orthorhombic La3Sn7 (space group #65) | r2SCAN meta-GGA | interband contribution to ε_2 at 0.5 eV: 101 | interband contribution to ε_2 at 0.75 eV: 69 | interband contribution to ε_2 at 1 eV: 46 | interband contribution to ε_2 at 1.25 eV: 32 | interband contribution to ε_2 at 1.5 eV: 23 | interband contribution to ε_2 at 2 eV: 21
tetragonal Pr2Pd2Cd (space group #127) | r2SCAN meta-GGA | interband contribution to ε_2 at 3 eV: 13 | interband contribution to ε_2 at 5 eV: 6.4
LaNiAl2 (space group Cmcm) | r2SCAN meta-GGA | interband contribution to ε_2 at 0.5 eV: 43 | interband contribution to ε_2 at 0.75 eV: 29 | interband contribution to ε_2 at 1 eV: 35 | interband contribution to ε_2 at 1.25 eV: 30 | interband contribution to ε_2 at 1.5 eV: 24 | interband contribution to ε_2 at 2 eV: 19
cubic ScRhIrIn (space group #216) | r2SCAN meta-GGA | interband contribution to ε_2 at 3 eV: 13 | interband contribution to ε_2 at 5 eV: 14
tetragonal LaNi2GeP (space group #107) | r2SCAN meta-GGA | interband contribution to ε_2 at 3 eV: 9.4 | interband contribution to ε_2 at 5 eV: 9.7
Ti5Ga2C3 (space group R-3m) | r2SCAN meta-GGA | interband contribution to ε_2 at 0.5 eV: 38 | interband contribution to ε_2 at 0.75 eV: 26 | interband contribution to ε_2 at 1 eV: 20 | interband contribution to ε_2 at 1.25 eV: 20 | interband contribution to ε_2 at 1.5 eV: 19 | interband contribution to ε_2 at 2 eV: 21
tetragonal Hf2AgIn (space group #123) | r2SCAN meta-GGA | interband contribution to ε_2 at 0.5 eV: 49 | interband contribution to ε_2 at 0.75 eV: 54 | interband contribution to ε_2 at 1 eV: 45 | interband contribution to ε_2 at 1.25 eV: 31 | interband contribution to ε_2 at 1.5 eV: 21 | interband contribution to ε_2 at 2 eV: 12
Ba2NiRhIn4 (space group Amm2) | r2SCAN meta-GGA | interband contribution to ε_2 at 0.5 eV: 60 | interband contribution to ε_2 at 0.75 eV: 38 | interband contribution to ε_2 at 1 eV: 36 | interband contribution to ε_2 at 1.25 eV: 22 | interband contribution to ε_2 at 1.5 eV: 17 | interband contribution to ε_2 at 2 eV: 12